Simulation summary

- HfNi2As2 in P-3m1, (11-20) surface, 5.9 Å film: DFT-LDA calculated band-gap energy 0.00 eV
- VCo3 in Pm-3m, Pb substituting for V, 1 in 8: BEEF-vdW substitution energy 3.02 eV
- C2V3 in Cmcm, (010) surface plane, 13.9 Å film: r²SCAN+rVV10 DOS within ~0.2 eV of EF 0.540 states/eV per atom
- Pd2Pb in Pnma: WC DOS within ~0.4 eV of EF 0.411 states/eV per atom
- Cu3SbTe4 in I-42m, neutral Cu antisite on the Sb site, 40-atom cell, from the pure elements: OFR2 (remark: doubtful: it includes the strain energy of another functional's geometry) formation enthalpy 0.37 eV
- AlNi4Zr5 in P4/m, substitutional Sc impurity at the Zr site (4-fold site), 1 in 15: r²SCAN substitution energy -0.14 eV
- Au2CaS4Si in I222: DFT-LDA median optical transition energy 5.095 eV
- wolframite indium niobate, substitutional Cd impurity at the In site, 1 in 4: r²SCAN+D3(BJ)-ATM total spin magnetic moment of the cell 1 Bohr magnetons, largest local spin magnetic moment μ_spin 0.155 Bohr magnetons
- FePt5Zn4 in P4/mmm: r²SCAN formation energy -0.57 eV per atom
- Pt2Cu4Al9 in R3, neutral Al vacancy (site 5 of 5), 30-atom cell, from the pure elements: PET-OMat-S (machine-learned potential) formation enthalpy 1.39 eV
- MgMoO6Sc2 in R3, neutral Sc self-interstitial, 40-atom cell, from the pure elements: r²SCAN (remark: doubtful) formation enthalpy -1.75 eV
- La2YRh4Sb3 in P-4m2, neutral Rh vacancy (site 2 of 3), 30-atom cell, from the pure elements: r²SCAN formation enthalpy 0.89 eV
- Co2Mg3Y2 in P2/m: HSEsol+SOC calculated band-gap energy 0.00 eV
- HOSeY in P21/m: HSE formation energy -2.14 eV per atom
- AsBa2Pd6Si in R-3m, (10-10) surface plane, 7.7 Å film: DFT-LDA (remark: doubtful: the gap is so narrow that the bands may be crossed or inverted) calculated min. direct gap 0.157 eV
- ordered Ta1.5Nb0.5WRu in Pmm2, neutral Ta vacancy (site 2 of 3), 32-atom cell: r²SCAN DOS within ~0.4 eV of EF 0.546 states/eV per atom
- Al4CuPt in C2/m, neutral Al vacancy (next to 1 Cu and 3 Pt), 36-atom cell: DFT-LDA (remark: doubtful) DOS within ~0.4 eV of EF 0.352 states/eV per atom
- CaH4Pt in Immm, (100) surface plane, 7.7 Å film: GGA-PBEsol surface formation energy 0.58 J/m2
- BaNiSb in P213: MACE-MPA-0 (machine-learned potential) longitudinal wave speed cL in a polycrystal 3.282 km/s, transverse acoustic velocity vT in polycrystalline form 1.537 km/s, Debye temperature derived from elastic moduli 169.8 K
- Ca2ZnN2 in I4/mmm, (100) surface, 3.6 Å film: r²SCAN IP 1.90 eV
- AlAs2Ga2P in Imm2, (010) surface plane, 17.8 Å film: GGA-PBEsol electron affinity 4.35 eV
- Ag7Pt3, (110)-oriented film, about 9 Å thick ({111} on the underlying cubic axes), with Hg for the outermost Ag: GGA-PBEsol calculated band-gap energy 0.00 eV
- InAl3PAs3 in P3m1, (11-20) surface, 6.1 Å film: r²SCAN+D3(BJ) (remark: doubtful: it includes the strain energy of another functional's geometry) surface formation energy 0.88 J/m2
- Ga2I6Sn in R3, 2D form, 2 layers: DFT-LDA electron affinity 4.07 eV